the cleavage by aqueous HCl of the Hf–N bond in a HfF3-NHHf(OH)3 cluster modeling the oxidized surface of hafnium nitride (1 M pre-complexed etchant, +3 explicit H2O, new metal-ligand bond forms first) was studied in ωB97M-V/SMD//B3LYP-D4 (remark: this method missed its lab check; includes the metal's uptake of water; the metal may hold too few waters; forms with a further bridge, which can be much lower, were left out), where its ΔGRC relative to isolated reactants (T = 25 °C) equals -200.4 kJ/mol, its Gibbs free energy of the first transition state (Hf-Cl bond formation) relative to the separated reactants at 25 °C equals -173.0 kJ/mol, its ΔG of the intermediate vs. separated reactants (bond intact, new ligand other than H2O on the metal, 25 °C) equals -227.0 kJ/mol, its ΔG(isolated reactants → transition state 2) for cleavage of the Hf–N bond at 25 °C equals -160.5 kJ/mol and its ΔG of the product complex vs. separated reactants (25 °C) equals -263.1 kJ/mol. the aqueous oxidation of the Si-Si bond of Si(SiH3)2F-SiH3 (a cluster model of silicon) by H2SO5 (3 further explicit waters, etchant at 1 mol/L, its parts already together, multistep oxidation) was studied in ωB97M-V/SMD//B3LYP-D4 (remark: this method missed its lab check), where its ΔGRC relative to isolated reactants (T = 25 °C) equals 24.2 kJ/mol, its Gibbs energy of the addition intermediate at 25 °C measured from the isolated reactants equals 83.6 kJ/mol, its second transition-state free energy at 25 °C for silicon–oxygen bond formation with hydrogen transfer and cleavage of the Si–Si and O–O bonds, referenced to infinitely separated reactants equals 103.1 kJ/mol and its ΔG of the product complex vs. separated reactants (25 °C) equals -501.0 kJ/mol. Within PBE0-D3(BJ)/SMD//B3LYP-D4, Ge–Se bond cleavage in GeH2(OH)-SeGeH3 (a cluster model of GeSe) by HCl in aqueous solution (1 M pre-complexed etchant, +3 explicit H2O, associative route) (remark: this method missed its lab check) is found to have a ΔGRC relative to isolated reactants (T = 25 °C) of 7.8 kJ/mol, a Gibbs energy of the addition intermediate at 25 °C measured from the isolated reactants of 38.1 kJ/mol, a ΔG(isolated reactants → transition state 2) for cleavage of the Ge–Se bond at 25 °C of 55.8 kJ/mol and a ΔG of the product complex vs. separated reactants (25 °C) of 33.9 kJ/mol. the GeF3-NH2 + H2O2 reaction (aq, Ge–N cleavage, O–O retained, cluster model of oxidized Ge nitride surface) (plus 3 explicit H2O, etchant conc. 1 M, proceeding associatively) was studied in ωB97M-V/SMD//B3LYP-D4 (remark: this method missed its lab check), where its ΔGRC relative to isolated reactants (T = 25 °C) equals 32.3 kJ/mol, its Gibbs free energy of the first intermediate (adduct) relative to the separated reactants at 25 °C equals 5.0 kJ/mol, its G(TS2) − G(separated reactants) for H transfer at 25 °C equals 7.3 kJ/mol, its free energy of intermediate 2 (an adduct) with respect to the isolated reactants at 25 °C equals -0.1 kJ/mol, its ΔG(INT3, adduct) vs. separated reactants at 25 °C equals -37.2 kJ/mol and its TS4 Gibbs free energy w.r.t. reactants at infinite separation (Ge–O bond making, 25 °C) equals -28.4 kJ/mol. the aqueous cleavage of the Si-O bond of SiF3-OSiH3 (a cluster model of SiO2) by water (6 further explicit waters, in pure water, associative path) was studied in LC-ωPBE-D3(BJ)/SMD//B3LYP-D4 (remark: this method missed its lab check), where its ΔGRC relative to isolated reactants (T = 25 °C) equals 26.0 kJ/mol, its Gibbs free energy of the first intermediate (adduct) relative to the separated reactants at 25 °C equals -4.2 kJ/mol, its G(TS2) − G(separated reactants) for H transfer at 25 °C equals -1.7 kJ/mol, its free energy of intermediate 2 (an adduct) with respect to the isolated reactants at 25 °C equals -5.9 kJ/mol and its ΔG of the product complex vs. separated reactants (25 °C) equals 3.6 kJ/mol. the aqueous cleavage of the Si-O bond of Si(NH2)3-OSiH3 (a cluster model of silicon oxynitride) by F⁻ with NH4⁺ (3 further explicit waters, etchant at 1 mol/L, its parts already together, associative path) was studied in LC-ωPBE-D3(BJ)/SMD//B3LYP-D4 (remark: this method missed its lab check), where its ΔGRC relative to isolated reactants (T = 25 °C) equals 32.5 kJ/mol, its G(TS1) − G(separated reactants) for Si–O bond formation with H transfer at 25 °C equals 54.3 kJ/mol, its Gibbs free energy of the first intermediate (adduct) relative to the separated reactants at 25 °C equals -4.1 kJ/mol, its G(TS2) − G(separated reactants) for H transfer at 25 °C equals 6.9 kJ/mol, its free energy of intermediate 2 (an adduct) with respect to the isolated reactants at 25 °C equals -23.1 kJ/mol and its ΔG‡ for Si-F bond formation via TS3 measured from the separated reactants at 25 °C equals 25.2 kJ/mol. the aqueous cleavage of the Si-C bond of SiF3-CH=CH2 (a cluster model of a low-k film, as made or after a plasma) by OH⁻ (3 further explicit waters, etchant at 1 mol/L, associative path) was studied in PBE0-D3(BJ)/SMD//B3LYP-D4 (remark: this method missed its lab check), where its ΔGRC relative to isolated reactants (T = 25 °C) equals 33.7 kJ/mol, its Gibbs free energy of the first intermediate (adduct) relative to the separated reactants at 25 °C equals -52.7 kJ/mol, its ΔG‡(TS2) with respect to the separated reactants for Si–O bond formation at 25 °C equals -8.3 kJ/mol, its free energy of intermediate 2 (an adduct) with respect to the isolated reactants at 25 °C equals -8.1 kJ/mol, its Gibbs energy of the third transition state relative to the separated reactants (Si-C breaking and H transfer, 25 °C) equals 72.1 kJ/mol and its ΔG of the product complex vs. separated reactants (25 °C) equals -139.6 kJ/mol. Within PBE0-D3(BJ)/SMD//B3LYP-D4, HF2⁻-mediated Si–O bond scission in the SiO2 model cluster Si(OH)2F-OSi(OH)3 in water (1 explicit waters beyond the reactants, c(etchant) = 1 mol/L, associative) (remark: this method missed its lab check; with so few waters the separated reactants lie too high, so the etchant seems too reactive) is found to have a ΔGRC relative to isolated reactants (T = 25 °C) of -14.1 kJ/mol, a Gibbs free energy of the first transition state (Si-F bond formation) relative to the separated reactants at 25 °C of 17.7 kJ/mol, a Gibbs energy of the addition intermediate at 25 °C measured from the isolated reactants of 2.6 kJ/mol, a ΔG(TS2, Si–O cleavage + H transfer) vs. separated reactants at 25 °C of 31.7 kJ/mol and a ΔG of the product complex vs. separated reactants (25 °C) of -16.2 kJ/mol. Within r²SCAN-D4/SMD//B3LYP-D4, the aqueous cleavage of the In-O bond of In(OH)F(H2O)-OIn(OH)2(H2O) (a cluster model of In2O3) by water (3 further explicit waters, in pure water, hydrolysis) (remark: this method missed its lab check; includes the metal's uptake of water; the metal may hold too few waters; forms with a further bridge, which can be much lower, were left out) is found to have a ΔGRC relative to isolated reactants (T = 25 °C) of -73.5 kJ/mol, a G(TS) − ΣG(isolated reactants) for In–O bond cleavage at 25 °C of -40.4 kJ/mol and a ΔG of the product complex vs. separated reactants (25 °C) of -43.7 kJ/mol. Within PBE0-D3(BJ)/SMD//B3LYP-D4, the aqueous cleavage of the Sn-O bond of Sn(CH3)(OH)2-OSn(OH)2CH3 (a cluster model of a tin-oxo resist) by acetic acid (3 additional explicit waters, etchant concentration 1 mol/L, via initial coordination of the entering group to the metal) (remark: this method missed its lab check; includes the metal's uptake of water; the metal may hold too few waters; forms with a further bridge, which can be much lower, were left out) is found to have a ΔGRC relative to isolated reactants (T = 25 °C) of -17.4 kJ/mol and a ΔG of the intermediate vs. separated reactants (bond intact, new ligand other than H2O on the metal, 25 °C) of -30.9 kJ/mol. Within PBE0-D3(BJ)/SMD//B3LYP-D4, Si–N bond cleavage by H3PO4 together with H3O⁺ in the silicon nitride cluster model Si(OH)F2-NHSiH3 in aqueous solution (1 M pre-complexed etchant, +3 explicit H2O, associative route) (remark: this method missed its lab check) is found to have a ΔGRC relative to isolated reactants (T = 25 °C) of 24.5 kJ/mol, a Gibbs free energy of the first transition state (Si-O bond formation) relative to the separated reactants at 25 °C of 54.5 kJ/mol, a Gibbs free energy of the first intermediate (adduct) relative to the separated reactants at 25 °C of 32.9 kJ/mol, a G(TS2) − G(separated reactants) for H transfer at 25 °C of 41.1 kJ/mol, a free energy of intermediate 2 (an adduct) with respect to the isolated reactants at 25 °C of -0.3 kJ/mol and a ΔG of the product complex vs. separated reactants (25 °C) of -41.1 kJ/mol. the cleavage of the Al–O bond of the aluminum silicate cluster model Al(OH)2(H2O)-OSi(OH)3 by OH⁻ in water (3 extra explicit H2O, [etchant] = 1 M, hydrolysis pathway) was studied in r²SCAN-D4/SMD//B3LYP-D4 (remark: this method missed its lab check; includes the metal's uptake of water; the metal may hold too few waters; forms with a further bridge, which can be much lower, were left out), where its ΔGRC relative to isolated reactants (T = 25 °C) equals -79.9 kJ/mol, its G(TS) − ΣG(isolated reactants) for Al–O bond cleavage at 25 °C equals -25.9 kJ/mol and its ΔG of the product complex vs. separated reactants (25 °C) equals -64.5 kJ/mol.